| Crystal | Space group | System | Theory | Remark | Result |
|---|---|---|---|---|---|
| ordered Hf0.5Zr0.5O2 | Pc | substitutional gold impurity at the hafnium site, polar orthorhombic phase, Hf and Zr in alternate (001) planes, charge -1 | DFT (r2SCAN) | such values missed their lab check, which had only other elements; the frozen core may make Hf's shifts 10 to 20% too large | initial-state Hf 4f binding-energy shift from the perfect crystal (one atom 3.6 Å from the defect's centre, the lower in value of 2 sorts there) -0.22 eV; initial-state Hf 4f binding-energy shift from the perfect crystal (one atom 3.6 Å from the defect's centre, the higher in value of 2 sorts there) 0.00 eV; initial-state Hf 4f binding-energy shift from the perfect crystal (one atom 3.7 Å from the defect's centre) -0.32 eV; initial-state Hf 4f binding-energy shift from the perfect crystal (one atom 4.8 Å from the defect's centre) -0.08 eV |
| monoclinic HfO2 | P21/c | interstitial Ir, charge +1 | DFT (r2SCAN) | such values missed their lab check, which had only other elements; the frozen core may make Hf's shifts 10 to 20% too large | initial-state Hf 4f binding-energy shift from the perfect crystal (mean over 2 atoms 2.5 Å from the defect's centre) 0.18 eV; initial-state Hf 4f binding-energy shift from the perfect crystal (mean over 2 atoms 2.9 Å from the defect's centre) 0.43 eV; initial-state Hf 4f binding-energy shift from the perfect crystal (mean over 2 atoms 3.3 Å from the defect's centre) 0.29 eV |